Computed values

HSE06 ΔSCF predicts that a Hf atom (bonded to 1 H at 1.91 Å and 6 O at 2.04 to 2.19 Å; bonded to the added H; 3.3 Å into the amorphous HfO2 from the interface) at interstitial H (charge -1; 3.5 Å into the amorphous HfO2 from the interface) in a stack of amorphous HfO2 on amorphous Al2O3 (remark: atoms' shifts narrowly missed their lab check; one small model of the interface; includes a wider rearrangement of the stack; the frozen core made Hf's shifts 21% too large in test molecules) has a Hf 4f BE shift (reference: mean peak position inside the amorphous HfO2, defect absent) of -0.59 eV.

r2SCAN+rVV10//rev-vdW-DF2 predicts that atomic C adsorbed on Al/Cu-terminated η2-CuAl(001) (axes b < c < a) (remark: the same calculation in rev-vdW-DF2 missed its lab check) has an energy of formation from CH4(g) and H2(g) of 2.75 eV.

r2SCAN+rVV10 gives O-deficient antipolar orthorhombic (Pbca) ZrO2 with 3.12% of the O sites vacant, uncompensated (lattice-matched to the (111) plane of the polar phase at 0% biaxial strain, in its own lowest-energy orientation, Zr32O62 supercell) (remark: not checked against measurements) a ΔE relative to the polar Pca2_1 film of -15.4 meV per formula unit.

PBE0-D3(BJ)/SMD//B3LYP-D4 predicts that the reaction in water of the H2F3⁻ anion with the silicon nitride model compound Si(OH)2F-NHSiH3 to break the Si–N bond (3 additional explicit H₂O, etchant at 1 mol L⁻¹, alternative pathway (associative) rather than the lowest found) (remark: this method missed its lab check; ωB97M-V's Si-N barriers are far below those from measured etch rates) has an activation free energy at 25 °C (largest rise from the reactants or any earlier minimum) of 46.2 kJ/mol.

PBEsol ΔSCF on HSE06+D3(BJ) geometries predicts that a W atom (bonded to 5 S at 2.37 to 2.42 Å; 2.4 Å from the defect's centre; 3.0 Å into the monolayer WS2 from the other interface) at an S vacancy (charge -1; spin moment 1 μB; 1.5 Å into the monolayer WS2 from the interface) in a stack of monolayer WS2 capped with amorphous HfO2 (remark: atoms' shifts narrowly missed their lab check; one small model of the interface) has a W 4f initial-state shift referenced to the same atom without the defect of -0.72 eV and a W 4f ΔBE, final-state part (with defect minus without, same atom) of -0.07 eV.

HSE06 gives adjacent substitutional niobium (on the tungsten site) and carbon (on the sulfur site) in free-standing monolayer 2H-WS2 (remark: such values missed their lab check) a (−1/−2) CTL above the VBM of 2.49 eV, a (−1/−2) CTL below the CBM of -0.13 eV and a Fermi-level position of the -1/-2 charge-state transition, with the vacuum level as zero of -3.62 eV.

transition-state theory on ωB97M-V//PBE0-D3(BJ) predicts that the gas-phase reaction Rh(Me-amd)(C2H4)2 + NH3 → Rh(NH2)(C2H4)2 + HMe-amd (Me-amd: N,N'-dimethylacetamidinato) (remark: not checked against measurements; the saddle lies below the separated products; the barrier from the reactants' complex may be much higher) has a log10 of the reaction frequency per molecule (s⁻¹) in 100 Pa of co-reactant at 300 °C of -2.9 and a log10 of the reaction frequency per molecule (s⁻¹) in 100 Pa of co-reactant at 400 °C of -1.1.

PBEsol on rescaled r2SCAN geometries predicts that O trapped at a vacancy of Zr in ZrN (Fm-3m) (O next to 3 Zr and 4 N, including the vacancy's formation, O taken from O2 gas, removed Zr referred to the pure element) (remark: not checked against measurements; a site further from the vacancy may bind it more) has a solution energy without ZPE correction of 2.80 eV and a ΔE_sol (with r2SCAN ZPE correction) of 2.85 eV.

HISS gives an O vacancy close to the interface of a HfO2/SiO2 gate stack on Si0.75Ge0.25(001) biaxially strained to match Si (0.7 Å into the amorphous SiO2 from interface 1, the upper (001) face of Si0.75Ge0.25 against SiO2, total charge 0, reaction: Si-Si + HF → Si-F + H-Si) (remark: one path at one site in one model; not checked against measurements) a forward activation energy of 1.35 eV.

r2SCAN with HSE06 band edges gives the point defect O(As) in luzonite-type Ga0.75Al0.25As (ordered compound, μi set to the pure elements) (remark: not checked against measurements) a formation energy ΔEf with the Fermi level at the center of the bandgap of -0.79 eV and a thermodynamically stable charge state at EF = E_VBM + Eg/2 of 1 e.

DD-PBE0 on HSE06 geometries gives the (Ge(Si) + Be(Si)) complex in 4H-silicon carbide (4H polytype, charge -1, spin 1/2, on the hexagonal site of Si and the hexagonal site of Si, about C1 symmetry, nucleus: Si with 4 C at 1.85 to 1.90 Å, 1.85 Å from the atom with the most spin, mean of 2 alike) (remark: the isotropic part lacks core polarization) an isotropic hyperfine interaction with the ²⁹Si nucleus of 22.1 MHz and a ²⁹Si anisotropic HFCC A_aniso (A∥ = A_iso + 2A_aniso) of 0.44 MHz.

rev-vdW-DF2 predicts that W(CH3)6 adsorbed at 3.2 N(CH3)2 nm⁻² precoverage on the Si-terminated tetragonal WSi2(112) surface (supercell area of 1.24 nm²) has a net Bader charge of the adsorbate of -0.03 e, a ΔΦ (after minus before adsorption) of -0.04 eV and a top harmonic vibrational frequency of the adsorbed species of 3039 cm⁻¹.

r2SCAN ΔSCF on r2SCAN+rVV10 geometries gives a surface Ge atom (bonded to 3 Ge, and to Mo of the adsorbate; level with the adsorbate-free surface's top heavy atom) beside the adsorbed product of the step Ge-H* + MoO2Cl2 → Ge-MoO2Cl* + HCl on Ge(111), with one H on each top Ge atom (coverage 0.80 per nm²) (remark: its lab check passed, but had no case like this; a 3p hole stands in for the 3d one; the product may have lower forms) an EB(Ge 3d5/2) (adsorbate-free surface E_vac = 0, calibrated to one experimental line) of 33.75 eV, a binding energy offset of the germanium 3d5/2 photoemission peak from the substrate's own peak of -0.01 eV, an initial-state contribution to the Ge 3d5/2 core-level shift relative to the substrate peak of -0.06 eV and a final-state contribution to the Ge 3d5/2 core-level shift relative to the substrate peak of 0.05 eV.

transition-state theory with Eckart tunneling on r2SCAN-D4//ωB97X-D3(BJ) gives the gas-phase reaction Hf(MeCp)2(CH3)2 + SiF(OH)(OSiH3)2 → Hf(OSiF(OSiH3)2)(MeCp)2(CH3) + CH4 (second reactant: a molecular model of a silanol beside a fluoride; surface modeled: silica) (remark: not checked against measurements; overstated, as the saddle lies below the reactants) a log10 of the high-pressure-limit rate constant (cm³ molecule⁻¹ s⁻¹) at 100 °C of -18.4, a log10 of the high-pressure-limit rate constant (cm³ molecule⁻¹ s⁻¹) at 200 °C of -18.3, a log10 of the high-pressure-limit rate constant (cm³ molecule⁻¹ s⁻¹) at 300 °C of -18.3 and a log10 of the high-pressure-limit rate constant (cm³ molecule⁻¹ s⁻¹) at 400 °C of -18.2.

HSE06 ΔSCF on r2SCAN+rVV10 geometries predicts that an O atom (bonded to C and Ti; accepting 2 H bonds from O; one of 4 alike) of intact adsorbed Ti(OMe)4 on hydroxyl-covered (0001) face of alpha-Al2O3 bearing 15.3 bridged OH groups per square nanometre (adsorbate coverage of 0.73 per nm²) (remark: its lab check passed, but had no case like this) has an EB(O 1s) (adsorbate-free surface E_vac = 0, calibrated to one experimental line) of 536.06 eV and a binding energy offset of the oxygen 1s photoemission peak from the substrate's own peak of 1.90 eV.

r2SCAN with a full core hole predicts that an O atom (neighbours Ga at 1.93 Å (which has 5 O), Zn at 2.00 Å (5 O), Zn at 2.01 Å (4 O), Zn at 2.06 Å (4 O)) in amorphous Ga-Zn mixed oxide with a molar Ga-to-Zn ratio of 1:1 (defect-free quenched configuration #2, spectral broadening 1 eV, measured ZnO peak used as the energy calibration standard) (remark: not checked against measurements; a learned potential made the glass) has a cross section at the 1st of 3 maxima in the O K-edge NEXAFS spectrum of 0.97 Mb, a cross section at the 2nd of 3 maxima in the O K-edge NEXAFS of 1.05 Mb and an O K-edge XANES intensity at the top of peak 3 of 3 (as a cross section) of 0.51 Mb.